gas-phase reaction e + ZnHI → ZnH + I⁺ + 2e / r²SCAN-D4//ωB97X-D3(BJ) (remark: not checked against measurements) / thermochemical threshold energy at 0 K 13.78 eV
the gas-phase ion-pair formation e⁻ + GeOCl → GeO⁺ + Cl⁻ + e⁻ / B2GP-PLYP-D3(BJ)//ωB97X-D3(BJ) (remark: not checked against measurements) / thermochemical threshold energy at 0 K 8.59 eV
gas-phase reaction e + NbFCl3 → NbCl3 + F⁺ + 2e / B2GP-PLYP-D3(BJ)//ωB97X-D3(BJ) (remark: not checked against measurements) / thermochemical threshold energy at 0 K 22.96 eV
loss of Cl⁻ from IrCl3(OH) on gas-phase electron attachment to leave neutral IrCl2(OH) / B2GP-PLYP-D3(BJ)//ωB97X-D3(BJ) (remark: not checked against measurements; a ground state's spin is unsure) / thermochemical threshold energy at 0 K -1.18 eV
the gas-phase dissociative ionization e⁻ + GeHI2 → GeHI + I⁺ + 2 e⁻ / B2GP-PLYP-D3(BJ)//ωB97X-D3(BJ) (remark: not checked against measurements) / thermochemical threshold energy at 0 K 11.75 eV
gas-phase EI fragmentation TaCl3(OH) + e⁻ → [TaCl2(OH)]⁺ + Cl + 2e⁻ / r²SCAN-D4//ωB97X-D3(BJ) (remark: not checked against measurements) / thermochemical threshold energy at 0 K 11.47 eV
loss of I⁻ from SiF2I2 on gas-phase electron attachment to leave neutral SiF2I / r²SCAN-D4//ωB97X-D3(BJ) (remark: not checked against measurements) / thermochemical threshold energy at 0 K 0.08 eV
gas-phase dissociative ionization e⁻ + Ir(EtCp)2 → Ir(EtCp) + EtCp⁺ + 2 e⁻ / ωB97M-V//ωB97X-D3(BJ) (remark: not checked against measurements; a ground state's spin is unsure) / thermochemical threshold energy at 0 K 12.56 eV